Simulation summary

crystal & symmetry & case & theory & remark & interatomic distance of the most elongated Sc-N neighbor pair at 21% applied shear strain [Å] & interatomic distance of the most elongated Sc-N neighbor pair at 24.5% applied shear strain [Å] & interatomic distance of the most elongated Sc-N neighbor pair at 28% applied shear strain [Å] & interatomic distance of the most elongated Sc-N neighbor pair at 31.5% applied shear strain [Å] \\
\hline
ScN (scandium mononitride) & Fm$\bar{3}$m, no. 225 & pure shear stress on the (001) plane in the [110] direction & r2SCAN & past the first instability in r2SCAN & 2.362 & 2.410 & 2.467 & 2.533 \\